Within HSE06+SOC, holes in magnesium antimonate [P4_2/mnm] is found to have a 900 K Seebeck coefficient when doped to 1e+18 carriers per cubic centimeter of 697 μV/K, a 900 K Seebeck coefficient when doped to 1e+19 carriers per cubic centimeter of 499 μV/K, a 900 K Seebeck coefficient when doped to 1e+20 carriers per cubic centimeter of 304 μV/K and a 900 K Seebeck coefficient when doped to 1e+21 carriers per cubic centimeter of 133 μV/K.